DFT results

crystal	space group	theory	lowest optical phonon frequency at Γ (imaginary shown as negative) [1/cm]
InLuO<sub>8</sub>V<sub>2</sub>	I-4m2	HISS	60.95
Hf<sub>2</sub>S	P6<sub>3</sub>/mmc	HSE12	82.66